When Ba3Zr2O7 (I4/mmm) is calculated with Slack's formula on r²SCAN's elastic constants, the Slack-model lattice thermal conductivity κ_L at 300 K is 10.2 W/mK. We ran Slack's formula on r²SCAN's elastic constants on GeSi7 (P-43m) and found that its Slack-model lattice thermal conductivity κ_L at 300 K is 30.0 W/mK. When Ca4MnO5 (I4/m) is calculated with Slack's formula on r²SCAN+U's elastic constants, the Slack-model lattice thermal conductivity κ_L at 300 K is 20.7 W/mK.